Computed values

Within r²SCAN, cubic Ti2TaTl (Fm-3m) is found to have a density of 10.96 g/cm³, an energy above competing phases of 143 meV/atom, a cohesive energy of 4.76 eV/atom and a states at Fermi level of 0.85 per eV per atom.

Within r2SCAN+D4, rhombohedral Y2GeBr2 (R-3m) is found to have a density of 4.68 g/cm³ and an energy above competing phases of -79 meV/atom.

Ni3Sn (P63/mmc) was studied in GGA-PBEsol, where its density equals 9.86 g/cm³, its energy above competing phases equals -26 meV/atom and its states at Fermi level equals 0.52 per eV per atom.

Within r²SCAN, Dy6Fe2In (Immm) is found to have a density of 8.61 g/cm³ and a states at Fermi level of 0.76 per eV per atom.

orthorhombic Y3As2Se (Immm) was studied in r²SCAN, where its density equals 5.62 g/cm³, its energy above competing phases equals -7 meV/atom, its cohesive energy equals 5.39 eV/atom and its states at Fermi level equals 0.26 per eV per atom.

tetragonal CaSnF4 (P4/mmm) was studied in r²SCAN, where its density equals 4.36 g/cm³, its energy above competing phases equals 88 meV/atom and its cohesive energy equals 4.72 eV/atom.

Within r²SCAN, orthorhombic Ti2AlN (Cmcm) (spin-paired calculation) is found to have a density of 4.42 g/cm³, a cohesive energy of 5.64 eV/atom and a states at Fermi level of 0.617 per eV per atom. Experimentally, Ti2AlN (P63/mmc) has a density of 4.31 g/cm³ (ceramic).

Within r2SCAN+rVV10, tetragonal TiTaSe (P4/nmm) is found to have a density of 9.21 g/cm³, an energy above competing phases of 20 meV/atom, a cohesive energy of 6.18 eV/atom and a states at Fermi level of 0.55 per eV per atom.

Mg4Mo2O9 (C2/c) was studied in r2SCAN+U, where its density equals 4.51 g/cm³ and its energy above competing phases equals 41 meV/atom.

rhombohedral ZrB (R-3m) was studied in optB86b-vdW, where its density equals 6.16 g/cm³, its energy above competing phases equals 47 meV/atom and its states at Fermi level equals 0.33 per eV per atom. Experiment gives ZrB (cubic, Fm-3m) a density of 6.7 g/cm³ (theoretical density).

Within r2SCAN+rVV10, tetragonal HoCu2Ge2 (I4/mmm) is found to have a density of 8.93 g/cm³, an energy above competing phases of -36 meV/atom and a states at Fermi level of 0.21 per eV per atom.

Within r2SCAN+rVV10, Sm3WO6(BO3) (P63) is found to have a density of 7.59 g/cm³ and an energy above competing phases of -17 meV/atom.

Within r²SCAN, orthorhombic ZrSb (Cmcm) is found to have a density of 7.44 g/cm³, an energy above competing phases of -47 meV/atom, a cohesive energy of 4.93 eV/atom and a states at Fermi level of 0.63 per eV per atom.

Within r2SCAN+rVV10, trigonal BiSiTe3 (P-31m) is found to have a density of 6.12 g/cm³, an energy above competing phases of -38 meV/atom and a cohesive energy of 3.19 eV/atom.

rhombohedral Sr2AsBr (R-3m) was studied in r2SCAN+rVV10, where its density equals 4.21 g/cm³, its energy above competing phases equals -37 meV/atom and its cohesive energy equals 3.96 eV/atom.

Within r²SCAN, cubic ScHf6N8 (Fm-3m) is found to have a density of 11.30 g/cm³, an energy above competing phases of 28 meV/atom, a cohesive energy of 7.29 eV/atom and a states at Fermi level of 0.12 per eV per atom.

KLiGeF6 (P312) was studied in r2SCAN+rVV10, where its density equals 3.07 g/cm³, its energy above competing phases equals 21 meV/atom and its cohesive energy equals 4.33 eV/atom.

Within r2SCAN+rVV10, cubic Sb5S8 (F-43m) is found to have a density of 3.98 g/cm³, an energy above competing phases of 125 meV/atom, a cohesive energy of 3.15 eV/atom and a states at Fermi level of 0.40 per eV per atom.

Within r2SCAN+rVV10, NaSn4Te5 (Immm) is found to have a density of 6.09 g/cm³, an energy above competing phases of -5 meV/atom, a cohesive energy of 3.17 eV/atom and a states at Fermi level of 0.38 per eV per atom.

Within r²SCAN, orthorhombic Rb2Sn3O7 (Pnma) is found to have a density of 5.97 g/cm³, an energy above competing phases of -38 meV/atom and a cohesive energy of 4.45 eV/atom.

Within r2SCAN+rVV10, hexagonal NaCd2 (P6/mmm) is found to have a density of 5.93 g/cm³, an energy above competing phases of 23 meV/atom, a cohesive energy of 1.36 eV/atom and a states at Fermi level of 0.35 per eV per atom.

Within r²SCAN, orthorhombic K2MgO2 (Ibam) is found to have a density of 2.65 g/cm³, an energy above competing phases of 11 meV/atom and a cohesive energy of 3.71 eV/atom.

fergusonite LaNbO4 (C2/c) was studied in r²SCAN, where its density equals 5.85 g/cm³, its energy above competing phases equals -84 meV/atom and its cohesive energy equals 7.05 eV/atom. In the lab, LaNbO4 (C2/c) shows a density of 5.906 g/cm³ (monoclinic, powder, X-ray density, XRD unit cell).

Within r²SCAN, orthorhombic Sc3Co2Ge3 (Cmcm) is found to have a density of 5.93 g/cm³, an energy above competing phases of 13 meV/atom, a cohesive energy of 4.86 eV/atom and a states at Fermi level of 0.35 per eV per atom.